Calculated properties

formula & space group & method & result \\
\hline
iridium cobalt silicide (IrCo$_{3}$Si$_{4}$) & Pm & GGA-PBE & volumetric mass density 8.096 g/cm3; average nearest-neighbor distance 2.304 Å; cell parameter a 5.391 Å; b-axis lattice constant 2.992 Å; length of lattice vector c 6.121 Å; β (conventional cell) 90.55 ° \\
intermetallic RhCu & Pm$\bar{3}$m & GGA-PBE & volumetric mass density 10.46 g/cm3; average nearest-neighbor distance 2.579 Å; cell parameter a 2.978 Å; minimum pair distance r$_{min}$ around Rh sites 2.579 Å \\